Q: What does HSE06 on r2SCAN geometries give for an O atom (neighbours Ga at 1.83 Å (which has 4 O), Ga at 1.92 Å (3 O), In at 2.14 Å (4 O); 2.86 Å from the defect) at an O vacancy (charge +1; the missing O was bonded to 3 Ga; nearest metals Ga at 1.9 Å, Ga at 2.2 Å, Ga at 2.2 Å, Ga at 3.3 Å and In at 3.3 Å) in amorphous InGaO_x (In/Ga = 1/1) (remark: not checked against measurements; a learned potential made the glass; it may ionize in a larger cell; this form is never the stable one in HSE06)?
A: The isotropic ¹⁷O hyperfine coupling is -87.0 MHz, the principal ¹⁷O hyperfine value (smallest in size) is -80.0 MHz, the principal ¹⁷O hyperfine value (middle in size) is -80.0 MHz and the principal ¹⁷O hyperfine value (largest in size) is -101 MHz.

Q: What does HSE06 on r2SCAN geometries give for an O atom (neighbours Ga at 1.84 Å (which has 3 O), Zn at 1.97 Å (4 O), In at 2.07 Å (5 O); 2.83 Å from the defect) at an O vacancy (charge +1; the missing O was bonded to 1 In, 1 Ga and 1 Zn; nearest metals Ga at 1.6 Å, Zn at 2.4 Å, In at 3.3 Å, Zn at 3.3 Å and Zn at 3.4 Å) in reduced-density amorphous InGaZnO4 (ρ = 5.24 g cm⁻³) (remark: not checked against measurements; a learned potential made the glass; this form is never the stable one in HSE06)?
A: The isotropic ¹⁷O hyperfine coupling is -50.7 MHz, the principal ¹⁷O hyperfine value (smallest in size) is -37.3 MHz, the principal ¹⁷O hyperfine value (middle in size) is -38.5 MHz and the principal ¹⁷O hyperfine value (largest in size) is -76.4 MHz.